Calculated properties

* Co(0001) on ZrO2(001) (baddeleyite structure): r2SCAN+rVV10 (remark: this method failed a lab check: a work of adhesion's change between two substrates) work of separation 1.58 J/m², work of adhesion (at most twice the metal's surface energy) 1.58 J/m², contact angle 112 degrees [experiment: Co on ZrO2: work of adhesion = 1.26 J/m² (liquid metal, in Ar + H2, sessile drop contact angle)]